DFT results

With r2SCAN, we obtain for In₂AlGaO₆ [Cm] (remark: doubtful: it includes the strain energy of another functional's geometry) an energy of mixing from InGaO3 and InAlO3 in the Cmc21 structure of 2.381 meV/atom.